Simulation summary

Bi3Sb (space group #25); r2SCAN+rVV10; E_f: 0.01 eV/atom
Ag2Nb2(P2O7)3 (space group P63/m); r²SCAN; d_NN(P–O): 1.47 Å; d_NN(Nb–O): 1.97 Å; d_NN(Ag–O): 2.42 Å
NiInPaS3 (space group Cmcm); HSE06; computed smallest valence-to-conduction band separation at the same k-point: 1.32 eV; computed band gap with SOC: 1.09 eV; computed SOC-corrected minimum direct gap: 1.24 eV
Li3O6SbZn2 (space group #12); r2SCAN + SOC; spin splitting of the valence band: 0.00 meV; α (VB spin splitting): 0.00 eV Å; conduction-electron spin splitting: 0.00 meV; conduction band spin splitting parameter α_c: 0.00 eV Å